DFT results

optB86b-vdW on r²SCAN geometries predicts that Ag migration by the vacancy mechanism in V2AlC [P63/mmc] (on Al's site, paired with a vacancy of Al) (remark: the same calculation in r2SCAN missed its lab check; diffusion in real samples may be far faster) has a diffusion activation energy at the equilibrium vacancy concentration, bulk Al reference of 3.67 eV.
r²SCAN predicts that the zinc-zinc pair (Zn$_{\mathrm{In}}$–Zn$_{\mathrm{In}}$) in bixbyite diindium trioxide [#206] (q = 0, 6-fold coordinated In site, host In–O bond lengths 2.13–2.23 Å) has a Bader charge of one O atom 3.0 Å from the defect center of -1.28 e, a Bader charge of one O atom 3.1 Å from the defect center of -1.27 e, a Bader charge of one O atom 3.3 Å from the defect center of -0.74 e, a Bader charge of one O atom 3.5 Å from the defect center of -1.29 e, a Bader charge of one O atom 3.8 Å from the defect center of -1.28 e and a Bader charge of one In atom 4.4 Å from the defect center of 1.93 e.
RPBE on rescaled rev-vdW-DF2 geometries gives a single Sc-for-Ir substitution 4.4 Å under the mixed Al–Ir termination of IrAl(110) (remark: the same calculation in rev-vdW-DF2 missed its lab check on pure metals) a reaction energy ΔE for host + Sc(s) → Sc-substituted host + Ir(s) of 1.36 eV.
r²SCAN+rVV10 gives an N atom (bonded to 2 C and Si, and to Cu of the surface; one of 2 alike) of intact adsorbed SiMe(NMe2)3 on clean Cu(111) surface (θ = 1.14 nm⁻²) a d(N–C) of 1.48 Å, a d(N–Si) of 1.78 Å, an interatomic distance of the N-Cu bond (adsorbate to substrate) of 2.34 Å and a vertical offset Δz from the highest non-H atom of the pre-adsorption surface of 2.5 Å.
r²SCAN ΔSCF on r²SCAN+rVV10 geometries predicts that a C atom (in C4H10AlO; bonded to H, O and 2 C) of the adsorbed product of the step AlMe2(OiPr) → AlMe(OiPr)* + Me* on bare Ge(100) slab with p(2×2) dimer buckling (θ = 0.78 nm⁻²) (remark: not checked against measurements; the product may have lower forms) has an initial-state part of the C 1s shift (relative to C bonded to H, O and 2 C in gaseous AlMe2(OiPr)) of 1.60 eV.
LDA on r²SCAN+rVV10 geometries predicts that a shorted capacitor of polar (Pca21) ZrO2 (001) between N-ended TiN(111) electrodes (8 cation planes thick, rock-salt TiN strained to fit the film, abrupt single-domain model, polarization counted from cubic fluorite) (remark: not checked against measurements; an electrode reconstructed) has an electric field in the film perpendicular to the interfaces (positive in the polarisation direction) of 8.8 MV/cm.
r²SCAN+rVV10 predicts that one He atom in vitreous Y$_{2}$O$_{3}$ (at one cell's bottleneck, in a ring of 3 Y and 3 O atoms, centred 1.92 Å from the nearest atom of the undisturbed glass, closest contact He to O 2.08 Å, at the transition state) (remark: a learned potential made the glass; bonds of the glass change) has a Bader atomic charge Q(He) of -0.05 e, a maximum displacement d$_{max}$ of any glass atom of 0.69 Å and a glass strain energy of 0.31 eV.
rev-vdW-DF2 predicts that the band of the O-H stretch of hydrogen-bonded OH bonded to three Al (3 modes per cell) at the reacting site before the step O-H* + SiMe3(NMe2) → O-SiMe3* + HNMe2 on hydroxylated α-Al$_{2}$O$_{3}$(1$\bar{1}$02) slab bearing 4.1 terminal and 4.1 bridged OH per square nanometer of surface (lateral cell size 1.2 nm²) (remark: not checked against measurements) has an infrared intensity I$_{⊥}$ (per cell, field perpendicular to the surface plane) of 450 km/mol.
LAK with a full core hole on r²SCAN geometries gives an O atom (neighbours Ga at 1.88 Å (which has 5 O), In at 2.01 Å (4 O), In at 2.09 Å (6 O)) in a-InGaO (In:Ga = 1:5) (no defects, quench #7, broadening = 1 eV, energy calibrated to expt. ZnO peak) (remark: such values missed their lab check; a learned potential made the glass) a location of the 5th of 6 maxima in the O K-edge absorption cross-section of 541.8 eV and a location of the 6th of 6 maxima in the O K-edge absorption cross-section of 546.4 eV.
r²SCAN+rVV10 predicts that Zn-alloyed rock-salt CaO containing 8 Zn in place of Ca per 16 formula units (P1, one SQS, σ$_{ij}$ = 0, pseudocubic frame with a ≤ b ≤ c) (remark: this method missed its lab check) has a soft TO mode frequency for E ∥ a of 35 cm^-1, a polar soft-mode frequency ω$_{SM}$ along b of 35 cm^-1, a soft-mode frequency along the c axis of 280 cm^-1, a ratio of the soft-mode dielectric strength to the ionic permittivity along a of 0.55, a Δε$_{soft}$/ε$_{ion}$ along b of 0.11 and a Δε$_{soft}$/ε$_{ion}$ along c of 0.13.
PBEsol ΔSCF on r²SCAN+rVV10 geometries gives a C atom (in C7H11NZr; bonded to H, 2 C and Zr; one of 5 alike) of the adsorbed product of the step O-H* + O-Zr(C5H5)(NMe2)2* → (O)2Zr(C5H5)(NMe2)* + HNMe2 (earlier: ZrCp(NMe2)3 binds at O-H and loses NMe2 as HNMe2) on ZrO$_{2}$($\bar{1}$11) (monoclinic, hydroxylated, bridging OH at 4.5 nm⁻²) (θ = 0.75 nm⁻²) (remark: not checked against measurements; the product may have lower forms) a core-level C 1s binding-energy shift relative to C bonded to H, 2 C and Zr in gaseous ZrCp(NMe2)3 of -0.80 eV.
HSE06 on r²SCAN+rVV10 geometries gives polar orthorhombic (Pca21) HfO2 with La on 6.25% of the cation sites and compensating vacancies on 1.56% of the O sites ((001) film at +1% biaxial strain, one quasi-random Hf30La2O63 cell, uniform polarization reversal through the tetragonal structure) (remark: not checked against measurements; the tetragonal structure is no minimum here, so the path may pass by others) a ferroelectric switching energy barrier of 77.8 meV per formula unit.
rev-vdW-DF2 gives an ordered monolayer of the phosphonic acid C11H26NO3P (R-PO(OH)2 → RPO3H* + ½ H2, R = 11-aminoundecyl) on bare Ta(110) surface (coverage 3.72 molecules nm⁻², 2 per surface cell) (remark: not checked against measurements) a reaction energy per molecule relative to the uncoated surface and gas-phase molecules (negative = favorable) of -4.00 eV, a reaction energy per unit area relative to the uncoated surface and gas-phase molecules (negative = favorable) of -14.9 eV/nm² and a work function of the bare surface of 5.02 eV.
HISS predicts that a Si₂Ge≡Si• defect at a HfO$_{2}$/SiO$_{2}$ dielectric on Si$_{0.5}$Ge$_{0.5}$(001) pseudomorphic to Si (0.6 Å into the Si0.5Ge0.5 from interface 4, the lower (001) face of Si0.5Ge0.5 against SiO2, total charge +1, reaction: Si-H + H on an anion → bare Si + H2) (remark: one path at one site in one model; the same calculation in HSE06 missed its lab check) has a reverse barrier of 0.33 eV.
dielectric-dependent r²SCAN hybrid on r²SCAN geometries predicts that Ti on Ga's site at the perfect basal screw dislocation in GaN [P63mc] (Burgers vector 1/3⟨11-20⟩, line along ⟨11-20⟩, core structure: shuffle set, in the middle of a six-membered ring, one defect per 12.7 Å of line) (remark: the same calculation in r2SCAN missed its lab check in Si) has a binding energy to the dislocation in charge state +1 (positive = attractive) of 0.58 eV.
PBEsol on rescaled r²SCAN geometries predicts that a free-standing wire, 1.7 nm across and running along [100], of tantalum monophosphide [#109] (modeled as a periodic Ta$_{24}$P$_{24}$ cell of 48 atoms) (remark: this method missed its lab check on elements' work functions) has a work function of 4.22 eV.
r²SCAN predicts that interstitial iron diffusion in tantalum disilicide [#180] has a net Bader charge of the Fe atom in the transition state of -0.68 e, a magnetic moment of Fe at the transition state of 1.72 μB, a saddle-point relaxation volume of 16.2 Å³, a minimum Fe-Si distance at the transition state of 2.08 Å and a minimum Fe-Ta distance at the transition state of 2.37 Å.
HSE06 gives Be/Hf co-substituted wurtzite GaN with cation-site fractions of 4.17% Be and 4.17% Hf (zero stress, one Ga$_{44}$Be$_{2}$Hf$_{2}$N$_{48}$ special quasirandom structure (SQS)) (remark: not checked against measurements) a thickness-mode electromechanical coupling coefficient kt² of 1.9 %.
r²SCAN on r²SCAN+rVV10 geometries gives one H2 molecule in vitreous WO$_{3}$ (bottleneck geometry for a single cell: centre to nearest atom of the empty glass 3.17 Å, shortest guest–glass separation H···O 3.09 Å) (remark: not checked against measurements; a learned potential made the glass; its cells are open ones, with large voids; a lower path may be missing; the top is approximate, as no saddle converged) an E$_{TS}$ − E$_{gas}$ for permeation (TS: highest point of the easiest path through the glass, gas: free-gas reference state) of -0.01 eV and a percolation barrier for diffusion through the glass, measured from the deepest site of 0.06 eV.
RPBE predicts that one adsorbed Al atom on an Pt(100) substrate (remark: the same calculation in r2SCAN+rVV10 missed its lab check on barriers) has an adatom migration barrier for hopping in the most favourable direction of 1.272 eV and an adatom–substrate atom exchange barrier of 0.372 eV.
harmonic transition-state theory on r²SCAN+rVV10//rev-vdW-DF2 gives Rh(CH$_{2}$CHCH$_{2}$)$_{3}$_ads → Rh(CH$_{2}$CHCH$_{2}$)$_{2}$_ads + CH$_{2}$CHCH$_{2}$_ads on the Rh(111) slab (areal density of preadsorbed CH$_{2}$CHCH$_{2}$ = 3.2 nm⁻²) (simulation cell of 1.57 nm² in the surface plane) (remark: the same calculation in rev-vdW-DF2 missed its lab check on clean surfaces' barriers; only an estimate, as no saddle converged; the slab's lower magnetic state isn't used; may be too fast, as any rise to the separated fragments isn't counted) a log10 of the forward rate constant in s⁻¹ at 200 °C of 5.6, a log10 of the forward rate constant in s⁻¹ at 300 °C of 6.8, a log10 of the forward rate constant in s⁻¹ at 400 °C of 7.6 and a log10(s$_{r}$) at 300 °C, with s$_{r}$ the reactive sticking coefficient without blocking by the layer of -6.5.
rev-vdW-DF2 predicts that CH3 adsorbed on Ru(10-15) precovered with 2.4 Me-amd per nm² (1.69 nm² cell, Me-amd: N,N'-dimethylacetamidinate) (remark: this method missed its lab check on clean surfaces) has an E$_{ads}$ (negative if bound) of -2.08 eV.
r²SCAN+rVV10 predicts that lanthanum-doped ZrO$_{2}$ in the polar Pca2_1 phase, La on 6.25% of cation sites with compensating V_O on 1.56% of O sites ((111) epitaxial film, +2% biaxial strain, alloy modeled by one Zr$_{30}$La$_{2}$O$_{63}$ SQS) has a mean net Bader charge of Zr of 2.69 e.
r²SCAN + T-matrix and Boltzmann transport gives a platinum-on-gallium substitution in zinc-blende gallium monoarsenide (1E20 defects/cc, defect charge +1, free-carrier scattering off) (remark: this method missed its lab check on dopants that give free carriers; the defect's scattering is probably a little low; rough, as its electronic state depends on the k-points; rough, as its distortion may be an artifact of one k-point; sensitive to a small gap between the defect's levels) a κ$_{lat}$ at room temperature with boundary scattering (L = 20 nm) of 4.79 W/(m K), a κ$_{lat}$ at room temperature with boundary scattering (L = 100 nm) of 7.86 W/(m K) and a κ$_{lat}$ at room temperature with boundary scattering (L = 1000 nm) of 10.2 W/(m K).